According to DFT (r2SCAN), Na2LiSiH7 (C2/m) has a density of 1.35 g/cc and an atomization energy per atom of 2.41 eV/atom.
At the BEEF-vdW level, KFeO2 (Ima2) shows a density of 3.17 g/cc.
According to DFT (r2SCAN), Cu3Fe5O9 (P31m, trigonal) has a density of 5.41 g/cc, an energy relative to competing phases of 102 meV/atom and an atomization energy per atom of 4.84 eV/atom.
According to DFT (r2SCAN), CaC2 (C2/m, monoclinic) has a density of 2.19 g/cc, an energy relative to competing phases of 103 meV/atom and an atomization energy per atom of 5.90 eV/atom. When CaC2 (C11 tetragonal, I4/mmm) is measured, the density is 2.22 g/cm³.
According to r2SCAN+D4, Si2H6Cl (P1) has a density of 1.19 g/cc and an energy relative to competing phases of 103 meV/atom.
According to r2SCAN+rVV10, ReSeS (F-43m, cubic) has a density of 8.80 g/cc, an energy relative to competing phases of -6 meV/atom and an atomization energy per atom of 5.17 eV/atom.
According to DFT (r2SCAN), YBeB4 (Pbam) has a density of 4.13 g/cc, an energy relative to competing phases of 75 meV/atom, an atomization energy per atom of 5.92 eV/atom and a density of states at the Fermi energy of 0.10 per eV per atom.
At the DFT (PBE) level, RbBF4 (F-43m, cubic) shows a density of 1.31 g/cc, an energy relative to competing phases of 61 meV/atom and an atomization energy per atom of 4.91 eV/atom.